Calculated properties

- barium metavanadate [P21/c, no. 14]: hybrid DFT (HSE06) theoretical band gap 3.6 eV